Computed values

r²SCAN+rVV10 predicts that the band of the C-C stretch of CH bonded to two C (mixed with the bend of CH bonded to two C; the 3rd highest in wavenumber of 4 such; one mode per cell) at the reacting site after the step O-H* + SiPh(OMe)3 → O-SiPh(OMe)2* + MeOH on α-cristobalite SiO2(101) slab bearing 4.9 single silanols (≡Si-OH) per square nanometer of surface (in-plane cell area of 1.6 nm²) (remark: such values missed their lab check in r2SCAN+rVV10; the product may have lower forms) has a harmonic normal-mode frequency of 1324 1/cm.